- gold aluminum telluride AuAlTe<sub>2</sub> (P1): r2SCAN+rVV10 shifted to the HSE06 gap n<sub>∞</sub> 2.93, high-frequency relative permittivity 8.58, n at 589 nm 3.48, long-wavelength birefringence 0.433, birefringence Δn at 589 nm 0.781, energy at which direct absorption first reaches 1 per micrometre 1.94 eV
- nickel aluminum arsenide Ni<sub>8</sub>AlAs<sub>2</sub> (Immm): r2SCAN colour parameter L* 80, CIE a* -1, b* 10, CIELAB chroma C* 10
- C<sub>10</sub>H<sub>12</sub>O<sub>2</sub>S<sub>4</sub>W (P-1): r2SCAN+rVV10 electron effective mass for density of states calculations 7.9 m0, effective density of states in the conduction band at 300 K 5.6e+20 cm^-3, energy of the next conduction band above the lowest one 0.01 eV, hole mass 2.4 m0, hole density-of-states effective mass 3.2 m0, valence band effective density of states N<sub>v</sub> at 300 K 1.4e+20 cm^-3
- platinum gold oxide Pt<sub>3</sub>AuO<sub>6</sub> (Cmmm): r2SCAN B<sub>0</sub> 222 GPa
- C40 VSi<sub>2</sub> (P6<sub>4</sub>22): r2SCAN net spin moment 0.1 μ_B/atom
- potassium hexachlororuthenate(IV) (C2/m, no. 12): r2SCAN+rVV10 average Bader volume per K atom 20.9 Å^3, average Bader volume per Ru atom 12.4 Å^3, average Bader volume per Cl atom 28.4 Å^3
- ordered Ba₀.₅Sr₀.₅RhN (P4̄m2): r2SCAN maximum ρλ over the transport axes 128 ×10⁻¹⁶ Ω m²
- ScY<sub>3</sub>C<sub>2</sub>S<sub>2</sub> (P3m1): r2SCAN V/N 18 Å³ per atom
- Sr2Mg2As3 (C2/m): r2SCAN+rVV10 m<sub>e</sub>* (20° from a*) 0.39 m0, electron effective mass along b 0.41 m0, electron mass 20° off the c-axis 4.0 m0
- TiSnO4 (Cmmm): r2SCAN shifted to the HSE06 gap energy at which direct absorption first reaches 1 per micrometre 4.11 eV, theoretical blueshift of the absorption onset from the bandgap 0.70 eV, energy at which direct absorption first reaches 10 per micrometre 4.89 eV, α<sub>dir</sub>(589 nm) 0.00 per μm, photovoltaic efficiency limit of a 0.5 μm film from direct optical transitions 0.1 %
- intermetallic YZnSn<sub>2</sub> (P4/nmm): r2SCAN maximum ρλ over the transport axes 23.6 ×10⁻¹⁶ Ω m²
- CaPd4AlSn2 (R-3m): r2SCAN V/N 19 Å³ per atom
- CsCl-type CoTi: r2SCAN first-neighbor distance r(Ti–Co) 2.59 Å
- Ce<sub>2</sub>Cs<sub>2</sub>TeS<sub>3</sub> (P3m1): r2SCAN+rVV10 average Bader volume per Cs atom 38.2 Å^3, average Bader volume per Ce atom 21.5 Å^3, average Bader volume per Te atom 46.0 Å^3, average Bader volume per S atom 34.8 Å^3
- MnSb2S4 (Pnma): r2SCAN principal component of the electric field gradient at the manganese site 1.13 ×10²¹ V/m², (V<sub>xx</sub> − V<sub>yy</sub>)/V<sub>zz</sub> at the Mn site 0.27, absolute value of eQV_zz/h at the manganese nucleus 9.02 MHz, highest NQR transition frequency for Mn 2.67 MHz
- CuScW2O8 (C2/c): r2SCAN first-neighbor distance r(W–O) 1.80 Å, first-neighbor distance r(Sc–O) 2.07 Å, first-neighbor distance r(Cu–O) 2.09 Å
- intermetallic CaNiAl<sub>3</sub> (Pnma): r2SCAN first-neighbor distance r(Ni–Al) 2.35 Å, first-neighbor distance r(Ca–Ni) 3.05 Å
- Cu<sub>2</sub>GdLaO<sub>2</sub>S<sub>2</sub> (P4mm): r2SCAN net spin moment 0.0 μ_B/atom
- MnNi4Ga3 (R-3m): r2SCAN with spin–orbit coupling spin magnetization 0.57 T
- Nd3NbO7 (Cmcm): r2SCAN average Bader volume per Nd atom 16.5 Å^3, average Bader volume per Nb atom 8.8 Å^3, average Bader volume per O atom 14.2 Å^3
- dysprosium indium carbide Dy<sub>3</sub>InC (Pm-3m): r2SCAN principal component of the electric field gradient at the indium site 0.00 ×10²¹ V/m², principal component of the electric field gradient at the carbon site 0.00 ×10²¹ V/m²
- calcium nickel phosphide Ca<sub>3</sub>Ni<sub>4</sub>P<sub>4</sub> (Immm): r2SCAN V/N 16 Å³ per atom
- intermetallic Mg<sub>3</sub>CoNi<sub>2</sub> (Fd-3m): r2SCAN μ<sub>0M</sub> 0.32 T, spin polarization P at the Fermi energy -32 %
- C<sub>10</sub>H<sub>10</sub>HgI<sub>2</sub>N<sub>4</sub> (P-1): r2SCAN+rVV10 heat of formation 0.0 eV/atom
- NiNCl<sub>2</sub> (C2/m): r2SCAN+U+rVV10 net spin moment 0.5 μ_B/atom
- Zn<sub>2</sub>Te<sub>4</sub>O<sub>10</sub> (Pnma): r2SCAN number of electrons in occupied 3d states per Zn atom 9.9, centroid of the occupied Zn 3d PDOS (E<sub>VBM</sub> = 0) -4.48 eV, number of electrons in occupied 5s states per Te atom 1.4, centroid of the occupied Te 5s PDOS (E<sub>VBM</sub> = 0) -8.20 eV, number of electrons in occupied 5p states per Te atom 1.9, centroid of the occupied Te 5p PDOS (E<sub>VBM</sub> = 0) -4.45 eV
- C<sub>4</sub>H<sub>16</sub>Cl<sub>4</sub>CuN<sub>2</sub>O<sub>2</sub> (C2/c): r2SCAN+rVV10 effective mass of holes in the b direction 5.4 m0, hole effective mass along the a axis 7.1 m0
- Ba2HgBi2 (Cmc21): r2SCAN+rVV10 Im ε<sub>inter</sub> at ħω = 0.5 eV 5.3, Im ε<sub>inter</sub> at ħω = 0.75 eV 5.9, Im ε<sub>inter</sub> at ħω = 1 eV 5.9, Im ε<sub>inter</sub> at ħω = 1.25 eV 6.1, Im ε<sub>inter</sub> at ħω = 1.5 eV 9.6, Im ε<sub>inter</sub> at ħω = 2 eV 17
- L12 Pd3Pt (Pm-3m): r2SCAN intraband plasma frequency 7.02 eV, v<sub>F</sub>,rms 4.56 ×10⁵ m/s, ρλ 5.55 ×10⁻¹⁶ Ω m², spin polarization P of the electric current -9 %
- Nd10S19 (P42/n): r2SCAN (remark: 4f levels left out) theoretical E<sub>gap</sub> 0.7 eV
- barium yttrium iridium oxide Ba<sub>3</sub>YIr<sub>2</sub>O<sub>9</sub> (P-3m1): r2SCAN first-neighbor distance r(Ir–O) 1.96 Å, first-neighbor distance r(Y–O) 2.20 Å, first-neighbor distance r(Ba–O) 2.88 Å
- cesium cerium yttrium sulfide Cs<sub>4</sub>CeY<sub>3</sub>S<sub>8</sub> (R-3m): r2SCAN+rVV10 absolute difference between majority- and minority-spin VBM energies 2.00 eV, energy of the other spin channel's band edge above the conduction band minimum 0.04 eV